Computed values

We ran r²SCAN+rVV10 on rhombohedral N6 Sn1 W2 Zr1 (space group #146) (element: Sn) and found that its range of ¹¹⁹Sn Mössbauer isomer shifts across sites is 0.00 mm/s and its peak separation of the ¹¹⁹Sn quadrupole doublet is 0.56 mm/s.